First-principles data

At the r2SCAN+rVV10 level, LaAgOTe (space group P4/nmm) shows a ρ of 7.38 g/cc, an energy relative to competing phases of -14 meV atom⁻¹ and a cohesive energy per atom of 5.32 eV per atom.